[r²SCAN] Cu₃AsS₄ (P4̄3m), neutral copper vacancy, 32 atoms per supercell: density of states within about 0.4 eV of the Fermi level = 0.433 states/eV per atom
[vdW-DF3-opt2] Sc-Hf-Ga compound Sc₂HfGa₅ (I4mm), neutral gallium antisite on the hafnium site, 64 atoms per supercell: density of states within about 0.4 eV of the Fermi level = 0.484 states/eV per atom
[r²SCAN] ZrNb2N3 (R32), neutral Zr-on-Nb antisite (site 2 of 2), 48-atom cell: density of states within about 0.4 eV of the Fermi level = 0.329 states/eV per atom
[r²SCAN] La-Sc-Sn compound La₃ScSn₁₂ (P4/mmm), neutral lanthanum vacancy (site 1 of 2), 32 atoms per supercell: density of states within about 0.4 eV of the Fermi level = 0.510 states/eV per atom
[GGA-PBEsol] scandium telluride Sc₅Te₃ (P6₃/mcm), titanium atom occupying a scandium lattice site (5-fold site), site fraction 1/20: density of states within about 0.4 eV of the Fermi level = 0.880 states/eV per atom
[rev-vdW-DF2] AuAg2 (Fddd): density of states within about 0.4 eV of the Fermi level = 0.289 states/eV per atom
[LDA] HfZrCS (P63mc), neutral Hf vacancy, 32-atom cell: density of states within about 0.4 eV of the Fermi level = 0.259 states/eV per atom
[MGGAC] Ni2Au3CuSn6 (P-3m1): density of states within about 0.4 eV of the Fermi level = 0.370 states/eV per atom
[r²SCAN] copper zinc aluminum selenide Cu₂ZnAlSe₄ (I4̄2m): density of states within about 0.4 eV of the Fermi level = 0.503 states/eV per atom
[HISS] Rh-Cu compound Rh₃Cu (P6̄m2): density of states within about 0.4 eV of the Fermi level = 0.873 states/eV per atom
[r2SCAN+SOC] RuSn2 (I4/mcm), Sr substituting for Ru, 1 in 8: density of states within about 0.4 eV of the Fermi level = 0.481 states/eV per atom
[r2SCAN+rVV10] gold tin antimonide AuSn₃Sb (P2₁/c): density of states within about 0.4 eV of the Fermi level = 0.375 states/eV per atom
[r²SCAN] palladium thallium hydride Pd₃TlH (Pm3̄m), germanium atom occupying a thallium lattice site, site fraction 1/7 (remark: doubtful: the average over energy may be far from the value at the Fermi level itself, and can even change the other way): density of states within about 0.4 eV of the Fermi level = 0.135 states/eV per atom
[r²SCAN] Y₆CSe₅ (C2/m): density of states within about 0.4 eV of the Fermi level = 0.394 states/eV per atom
[r²SCAN] vanadium telluride V₂Te (P4/nmm), bromine atom occupying a tellurium lattice site, site fraction 1/8: density of states within about 0.4 eV of the Fermi level = 0.777 states/eV per atom
[GGA-PBEsol] HfZrV4 (F-43m), Nb substituting for Hf, 1 in 4: density of states within about 0.4 eV of the Fermi level = 1.709 states/eV per atom
[r²SCAN] r-TiAl₂, magnesium atom occupying a titanium lattice site, 25% Mg doping: density of states within about 0.4 eV of the Fermi level = 0.397 states/eV per atom
[mBEEF] Ta-Ru compound Ta₁₁Ru (C2/m), neutral tantalum vacancy (site 4 of 5), 24 atoms per supercell: density of states within about 0.4 eV of the Fermi level = 1.081 states/eV per atom
[r²SCAN] W-Ag compound W₄Ag (I4/m), magnesium atom occupying a silver lattice site, site fraction 1/5: density of states within about 0.4 eV of the Fermi level = 0.740 states/eV per atom
[optB88-vdW] Y-Pd-Ga compound Y₂PdGa₇ (P4mm): density of states within about 0.4 eV of the Fermi level = 0.302 states/eV per atom
[HSE06] La-Rh-Pd-Ga compound LaRhPdGa₂ (I4̄m2), silver atom occupying a palladium lattice site, site fraction 1/5: density of states within about 0.4 eV of the Fermi level = 0.491 states/eV per atom
[r2SCAN-L] Co-Ni-Cu-Al compound CoNi₂CuAl₄ (R3̄m), neutral copper vacancy, 32 atoms per supercell: density of states within about 0.4 eV of the Fermi level = 0.379 states/eV per atom
[r²SCAN] Ti-Al compound Ti₃Al₇ (P1̄), neutral aluminum antisite on the titanium site (next to 10 Al and 2 Ti), 30 atoms per supercell: density of states within about 0.4 eV of the Fermi level = 0.437 states/eV per atom
[r2SCAN+SOC] Zr-Pt-Ga compound ZrPtGa (P6̄2c), hafnium atom occupying a zirconium lattice site, site fraction 1/12: density of states within about 0.4 eV of the Fermi level = 0.333 states/eV per atom